Simulation summary

Within DD-PBE0 on HSE06 geometries, a La-for-Zr substitution in monoclinic ZrO2 (charge 0, spin 1/2, about C1 symmetry, nucleus: Zr with 7 O at 2.01 to 2.34 Å, 2.12 Å from the atom with the most spin) (remark: a lower, rearranged state exists; the isotropic part is numerically unsure by about 3 MHz; the isotropic part lacks core polarization) is found to have an isotropic ⁹¹Zr hyperfine coupling a of 13.6 MHz.